Simulation summary

Task: estimate the HSE06-D3//r2SCAN+rVV10 result for atomic F adsorbed on Si0.5Ge0.5(100), with OH on each dimer's Si and H on its Ge, on alternate sides of the row (coverage 0.82 per nm²) (remark: not checked against measurements; one random arrangement of the alloy; a bond of the surface opens).
Answer: adsorption energy, negative when adsorption is favourable -4.04 eV and adsorption energy per half F2 molecule consumed, free F2 as reference -3.27 eV

Task: estimate the r2SCAN+rVV10 result for the reaction Ga-O + H2 → Ga-H + H-O of one molecule with one Ga-O bond in non-crystalline InGaZnO4 (at one 1.84 Å bond picked for a low product, with the attacked Ga bonded to 4 O, and the leaving O to 2 Ga and 1 Zn at angles of 89° and 96° to the bond) (remark: this method missed its lab check on reaction energies; a learned potential made the glass; other bonds change too; the search is unsure in glasses with a metal; reducing the cations instead may be far more favourable).
Answer: free energy change of the reaction at 25 °C with every gaseous species at 1 bar 0.39 eV, free energy change of the reaction at 400 °C with every gaseous species at 1 bar 0.89 eV and free energy change of the reaction at 900 °C with every gaseous species at 1 bar 1.57 eV

Task: estimate the PBEsol on rescaled r2SCAN geometries result for one additional O atom incorporated in an amorphous Ta50Si20N30 matrix (in one cell, at the highest saddle of the easiest endless path, with nearby atoms Ta 1.96, Ta 1.96, Ta 1.97 Å away, without zero-point energy) (remark: not checked against measurements; for H in metallic glasses such barriers are mostly above the measured ones; a learned potential made the glass).
Answer: permeation activation energy (per atom, referenced to gas-phase triplet O2) -0.98 eV

Q: What does r2SCAN+rVV10 give for sphalerite-type Al0.75Sc0.25N with 12.5% Mg occupancy of the cation sites and a compensating vacancy fraction of 4.17% on the N sites (stress-free, one quasi-random Al30Sc12Mg6N46 cell) (remark: not checked against measurements)?
A: The lattice constant a is 4.545 Å.

Task: estimate the ωB97M-V/SMD//B3LYP-D4 result for the NH3-promoted aqueous-phase hydrolysis of the Si-O linkage in the SiF3-OSi(OH)3 cluster representing SiO2 (3 further explicit waters, etchant at 1 mol/L, associative path) (remark: this method missed its lab check).
Answer: G(reactant complex) − G(separated reactants) at 25 °C 5.2 kJ/mol, ΔG‡(TS1) vs. separated reactants (Si–O formation, 25 °C) 14.7 kJ/mol, free energy of intermediate 1 (adduct) at 25 °C with respect to the separated reactants 11.8 kJ/mol, ΔG(separated reactants → TS2) at 25 °C with 2 H transfers in TS2 14.4 kJ/mol, ΔG of the second intermediate vs. separated reactants (adduct, 25 °C) -50.0 kJ/mol and Gibbs energy ΔG of transition state 3 (silicon–oxygen bond formation) at 25 °C with respect to the reactants at infinite separation -17.0 kJ/mol

Task: estimate the RPBE//rev-vdW-DF2 result for CH2C adsorbed on Sc/Si-terminated ScSi(010) (axes c < a < b) (remark: the same calculation in rev-vdW-DF2 missed its lab check).
Answer: formation energy relative to CH4(g) and H2(g) 3.09 eV

Q: What does harmonic transition-state theory on RPBE//rev-vdW-DF2 give for the reaction MoF6* + Si* → MoF5* + SiF* on Si-terminated tetragonal MoSi2(112) precovered with 16.9 Si per nm² (1.24 nm² cell) (remark: the layer rearranges into a lower form than its reference; the surface itself rearranges; the layer has a lower arrangement that the search missed; the path may rise further; only an estimate, as no saddle converged; may be too fast, as any rise to the separated fragments isn't counted)?
A: The log10 of the forward rate constant in site⁻¹ s⁻¹ at 200 °C and unit coverages is -2.6, the log10 of the forward rate constant in site⁻¹ s⁻¹ at 300 °C and unit coverages is 0.1 and the log10 of the forward rate constant in site⁻¹ s⁻¹ at 400 °C and unit coverages is 2.0.

Q: What does PBEsol + defect scattering theory give for the point defect V_Al in tetragonal Ru2Al3 (space group I4/mmm) (the 4e Al site) (remark: not checked against measurements)?
A: The orientationally averaged specific residual resistivity (dilute limit) is 29.6 μΩ cm per at.%.

Q: What does r2SCAN-D4//ωB97X-D3(BJ) give for the gas-phase dissociative ionization e⁻ + SnCl4(py) → SnCl3(py)⁺ + Cl + 2 e⁻ (py: pyridine) (remark: not checked against measurements)?
A: The thermochemical reaction threshold ΔE(0 K) is 9.83 eV.

Q: What does RPBE//rev-vdW-DF2 give for Al(CH3)2* → Al(CH3)* + CH3* on Ni(111)?
A: The barrier height from the adsorbed reactant to the transition state is 0.05 eV.

Task: estimate the r2SCAN+rVV10 result for single Bi atom on freestanding 1T-SnS2 monolayer with one S vacancy in the top S layer (where it lands from below).
Answer: atoms-in-molecules (AIM) charge on Bi 1.19 e, Hirshfeld atomic spin moment, Bi 0.04 Bohr magnetons, net magnetic moment (spin) 1 Bohr magnetons and shortest Bi-S distance 2.50 Å

Task: estimate the HSE06 on r2SCAN geometries result for cubic InSb (space group F-43m) (in tension along [110], other stresses relaxed) (remark: the same calculation in r2SCAN missed its lab check).
Answer: ideal tensile strength estimated at the r2SCAN peak strain 7.83 GPa

Task: estimate the r2SCAN result for orthorhombic Ni2GeP (space group Pbcm) (r2SCAN structure, axes c < b < a).
Answer: ρ₀λ product along a (constant mean free path approximation) 12.6 ×10⁻¹⁶ Ω m², product of bulk resistivity and electron mean free path for current along b, with constant mean free path 9.29 ×10⁻¹⁶ Ω m², ρλ along the c axis at constant λ 9.68 ×10⁻¹⁶ Ω m² and resistivity times electron mean free path (same λ for all states, from the directional mean of the conductivity) 10.3 ×10⁻¹⁶ Ω m²

Q: What does rev-vdW-DF2 give for the reaction Ru(dmbd)(CO)* → Ru(dmbd)* + CO* on Ru(10-15) (dmbd: 2,3-dimethylbutadiene) (remark: this method puts whole depositions too far uphill)?
A: The energy of reaction with all species adsorbed separately is -0.14 eV.

Q: What does r2SCAN+rVV10 give for the reaction APTES → C9H22NO3Si* + H* (by N-H scission, opening one of the surface's Si-O bonds; APTES = (3-aminopropyl)triethoxysilane) on SiOCH, modeled as methylated amorphous SiO2 with 2.8 Si-CH3 and 1.4 OH per nm² (1.45 nm² cell) (remark: not checked against measurements; one patch of a glass that a learned potential made; the slab may have a lower form)?
A: The reaction energy from the separated reactants to the adsorbed products is -0.90 eV.

Q: What does r2SCAN+rVV10 give for substitutional Te on the S site in freestanding 1T-ZrS2 monolayer (remark: one charge is never the lowest in HSE06 (negative U); such values missed their lab check)?
A: The charge-state transition level (+2/+1) referenced to the VBM is -0.02 eV, the charge-state transition level (+2/+1) under the CBM is 1.55 eV, the ε(+2/+1) vs. vacuum is -6.82 eV, the charge-state transition level (+1/0) referenced to the VBM is 0.04 eV, the donor ionization energy (+1/0) is 1.50 eV and the ε(+1/0) vs. vacuum is -6.76 eV.

Task: estimate the transition-state theory on r2SCAN+rVV10 result for the reaction Hf(NEtMe)4 → Hf(NEtMe)3* + NEtMe* (Hf(NEtMe)4 = tetrakis(ethylmethylamido)hafnium) on O-precovered W(110) (θ = 0.5 ML, threefold hollows, 2×1 structure) (1.13 nm² cell, gas at 10 Pa) (remark: this method missed its lab check on sticking probabilities; crowded by its periodic images; the product can fall back, so it assumes a further step that takes 1 s).
Answer: base-10 logarithm of the per-site net rate in s⁻¹ at 150 °C, assuming no competing reactions 4.1, base-10 logarithm of the per-site net rate in s⁻¹ at 250 °C, assuming no competing reactions 4.1, base-10 logarithm of the per-site net rate in s⁻¹ at 350 °C, assuming no competing reactions 4.0 and base-10 logarithm of the per-site net rate in s⁻¹ at 450 °C, assuming no competing reactions 3.5

Q: What does r2SCAN-D4//ωB97X-D3(BJ) give for ZrCl⁺ formation from gas-phase ZrClBr (e⁻ + ZrClBr → ZrCl⁺ + Br + 2e⁻) (remark: not checked against measurements)?
A: The thermochemical reaction threshold ΔE(0 K) is 11.32 eV.

Task: estimate the PBEsol result for the point defect Mg_i in baddeleyite-type HfO2 (in the lowest form on its migration path) (remark: a rival form or path lies close; not checked against measurements).
Answer: lowest eigenvalue of the elastic dipole tensor in charge state +2, with the Fermi level at the VBM (positive for lattice expansion) -2.0 eV, intermediate principal value of the force dipole tensor (elastic dipole, positive for dilation of the crystal) in the +2 charge state, E_F at the valence band top 9.0 eV and largest elastic dipole eigenvalue at charge +2, Fermi energy at the valence-band maximum (positive if the lattice expands) 16.5 eV

Q: What does PBEsol on HSE06 geometries give for the C_i–C_i complex in 4H-SiC (4H polytype, charge +1, spin 1/2, about Cs symmetry, nucleus: C with 2 C at 1.32 to 1.39 Å and 1 Si at 1.78 Å, part of the defect and with the most spin)?
A: The carbon-13 contact hyperfine coupling is 3.59 MHz, the ¹³C anisotropic hyperfine parameter b (A∥ = a + 2b) is 21.8 MHz and the ∫(ρ↑ − ρ↓) dV over the atom's Voronoi cell is 0.174 electrons.

Task: estimate the scalar-relativistic MP2 result for a two-atom system of uncharged Sn and Hf in free space (lowest electronic state found, head-on collision, by centre-of-mass energy) (remark: not checked against measurements; lacks spin-orbit coupling, which matters here).
Answer: distance of closest approach r_0 at E = 1 eV 2.019 Å, distance of closest approach r_0 at E = 3 eV 1.932 Å, distance of closest approach r_0 at E = 10 eV 1.752 Å, distance of closest approach r_0 at E = 30 eV 1.522 Å and distance of closest approach r_0 at E = 100 eV 1.236 Å

Q: What does r2SCAN-D4//ωB97X-D3(BJ) give for the gas-phase dissociative ionization e⁻ + MoCpF → MoCp⁺ + F + 2 e⁻ (remark: not checked against measurements)?
A: The thermochemical reaction threshold ΔE(0 K) is 12.41 eV.

Task: estimate the r2SCAN+rVV10 result for wurtzite-type GaN with zinc substituted on 16.7% and hafnium on 16.7% of the cation sites ((0001) film at -2% biaxial strain, one quasi-random Ga32Zn8Hf8N48 cell) (remark: not checked against measurements).
Answer: electromechanical coupling coefficient k_t² 2.6 %

Q: What does LDA give for O-deficient, Pb-doped monoclinic HfO2 (P21/c), 6.25% of cation sites holding Pb and 3.12% of O sites empty for charge neutrality (stress-free, one quasi-random Hf30Pb2O62 cell)?
A: The mean static dielectric constant at fixed strain is 18.6, the smallest eigenvalue of the static ε_r tensor at zero strain change is 15.9, the middle eigenvalue of the static dielectric tensor at fixed strain is 19.1 and the largest principal static ε_r at constant strain is 20.8.